Calculated properties

Calculations on orthorhombic Ti$_3$Rh$_2$Cu$_2$Al [Pmm2, #25] (+0.8% biaxial strain parallel to (001)) with r2SCAN yield a power reflection coefficient at 589 nm of 52.48 %, a refractive index at 589 nm of 3.200, an imaginary refractive index (589 nm) of 3.049, a refractive index at 193 nm of 1.247 and an imaginary refractive index (193 nm) of 2.125.
Calculations on Ti2PSb [P63/mmc] with AM05 yield a power reflection coefficient at 589 nm of 42.53 %, a refractive index at 589 nm of 3.372, an imaginary refractive index (589 nm) of 2.087, a refractive index at 193 nm of 1.354 and an imaginary refractive index (193 nm) of 2.437.
Calculations on ThCuPO [P4/nmm] with r2SCAN yield a power reflection coefficient at 589 nm of 41.68 %, a refractive index at 589 nm of 4.256, an imaginary refractive index (589 nm) of 1.252, a refractive index at 193 nm of 2.490 and an imaginary refractive index (193 nm) of 1.768.
Calculations on hexagonal Mg$_4$IrPtAl$_2$ [P$\bar{6}$m2, #187] with r2SCAN yield a power reflection coefficient at 589 nm of 44.94 %, a refractive index at 589 nm of 3.027, an imaginary refractive index (589 nm) of 2.403 and an imaginary refractive index (193 nm) of 1.744.
With G0W0+BSE, we obtain for monoclinic Si$_2$PN$_3$ [P2$_1$, #4] a power reflection coefficient at 589 nm of 21.55 % and a refractive index at 589 nm of 2.733.
With LDA, we obtain for Sc2Zn [I4/mmm] a power reflection coefficient at 589 nm of 52.79 %, a refractive index at 589 nm of 2.481, an imaginary refractive index (589 nm) of 2.983, a refractive index at 193 nm of 0.939 and an imaginary refractive index (193 nm) of 2.498.
With r2SCAN, we obtain for O3 Ru1 Sb1 [Pm-3m] (remark: doubtful) a power reflection coefficient at 589 nm of 55.80 %, a refractive index at 589 nm of 1.770 and an imaginary refractive index (589 nm) of 2.889.
Calculations on tetragonal TaW$_5$Mo$_4$ [P4/mmm, #123] (-1.5% biaxial strain parallel to (001)) with r2SCAN yield a power reflection coefficient at 589 nm of 58.90 %, a refractive index at 589 nm of 3.575, an imaginary refractive index (589 nm) of 3.723, a refractive index at 193 nm of 1.322 and an imaginary refractive index (193 nm) of 3.511.
With M08-SO, we obtain for trigonal Mg$_2$HgCdTe$_4$ [P3m1, #156] (lattice parameters set to Mg$_2$HgZnTe$_4$ values) a power reflection coefficient at 589 nm of 17.39 %, a refractive index at 589 nm of 2.430, an imaginary refractive index (589 nm) of 0.000, a refractive index at 193 nm of 2.759 and an imaginary refractive index (193 nm) of 1.239.
Calculations on tetragonal TaNbRh$_6$ [P4/mmm, #123] (-4.5% biaxial strain parallel to (001)) with PBEsol yield a power reflection coefficient at 589 nm of 60.94 %, an imaginary refractive index (589 nm) of 3.962, a refractive index at 193 nm of 0.923 and an imaginary refractive index (193 nm) of 2.377.
Calculations on rhombohedral Ga$_8$As$_7$Sb [R3, #146] with PBEsol yield a power reflection coefficient at 589 nm of 51.96 %, a refractive index at 589 nm of 5.021, an imaginary refractive index (589 nm) of 2.357, a refractive index at 193 nm of 0.924 and an imaginary refractive index (193 nm) of 2.585.
With PBEsol, we obtain for tetragonal Ir$_2$Al$_3$ [I4/mmm, #139] a power reflection coefficient at 589 nm of 39.00 %, a refractive index at 589 nm of 3.419, an imaginary refractive index (589 nm) of 1.701, a refractive index at 193 nm of 2.232 and an imaginary refractive index (193 nm) of 2.308.